compound  method  remark  d-band centre of top-layer Ru relative to the Fermi level [eV]
1/4 ML C on Ru(0001)  r2SCAN+rVV10  the added element's arrangement is assumed  -1.65